Formula	Symmetry	System	Method	Remark	Highest zone-center phonon [cm⁻¹]
NiMgO2	#123	-	DFT (PBEsol)	doubtful; without LO-TO splitting	536
Ge4SSeTe2	R3m	at 6 GPa	PET-MAD-S 1.6 (machine-learned potential)	without LO-TO splitting	243
FeV5	#123	-	DFT (r2SCAN)	without LO-TO splitting	325
rock-salt YN	Fm-3m	+1.5% biaxial strain in the (001) plane	DFT (r2SCAN)	without LO-TO splitting	243
hcp Al	-	-	EAM (force field)	without LO-TO splitting	290
BiRb2SbO4	#5	uniaxial strain ε = -3% along [100]	DFT (PBEsol)	without LO-TO splitting	587
PtTa3N	#221	-	DFT (r2SCAN)	without LO-TO splitting	651
HfTi2GeC4	P3m1	-	SevenNet-0 (machine-learned potential)	doubtful: it relaxed to a cell whose proportions differ from the given one's by over 8%; without LO-TO splitting	636
Al2In3As3Sb2	#160	+1.5% isotropic strain within the (10-10) plane	DFT (r2SCAN)	without LO-TO splitting	349
ZnNi2Mo	#123	-	DFT (PBEsol)	without LO-TO splitting	270
Zn2PBr	#122	-	DFT (r2SCAN)	without LO-TO splitting	413
PrRhSi	P4/nmm	-	PET-OMat-S (machine-learned potential)	without LO-TO splitting	321